At the HSE level, the (110) surface of PdNi2Al3 (P4/mmm) (8.2 Å film) shows a theoretical band gap of 0.00 eV.

According to PBEsol+D3, corundum-type In2O3(11-20) (11.0 Å slab) (remark: doubtful: it includes the strain energy of another functional's geometry) has a surface energy γ of 1.67 J/m².

At the r²SCAN level, NiAl12 (No. 204) shows an electronic density of states near the Fermi level (within about 0.4 eV) of 0.384 states/eV per atom.

According to GGA-PBEsol, a neutral vacancy on the Ti sublattice in Zr4TiNbN6 (No. 156) (cell size N_atoms = 48) has an electronic density of states near the Fermi level (within about 0.4 eV) of 0.329 states/eV per atom.

According to evGW0@PBEsol, NaLiCO3 (No. 194) has a theoretical band gap of 5.98 eV.

At the MS-B86bl level, a neutral vacancy on the Mn sublattice in VCr2Mn (No. 216) (32-site supercell, all Δμ = 0 relative to the elemental phases) (remark: doubtful: it includes the strain energy of another functional's geometry) shows a formation energy of 3.72 eV.

According to HSE, MgRuGa(100) (No. 38) (10.5 Å slab) has an electronic density of states near the Fermi level (within about 0.2 eV) of 0.312 states/eV per atom.

At the r2SCAN+rVV10 level, a neutral Ti vacancy in TiTaCo2Al4 (P4mm) (32-atom cell) shows an electronic density of states near the Fermi level (within about 0.4 eV) of 0.656 states/eV per atom.